DFT results

1. glassy As2Se3, one N2 molecule, most favorable site in one cell, center to nearest glass atom 2.76 Å before insertion, shortest contact after insertion 3.13 Å for N–Se, no thermal motion: r2SCAN+rVV10 (remark: a learned potential made the glass) highest harmonic frequency of the guest (host atoms fixed) 2440 cm^-1, harmonic wavenumber ν̃ of the 2nd highest guest mode in a rigid glass matrix 180 cm^-1, 3rd highest harmonic eigenfrequency of the guest with the glass immobilised 160 cm^-1, 4th highest harmonic normal-mode frequency of the gas species with the glass network fixed 130 cm^-1, 5th highest harmonic normal-mode frequency of the gas species with the glass network fixed 110 cm^-1, 6th highest harmonic normal-mode frequency of the gas species with the glass network fixed 90 cm^-1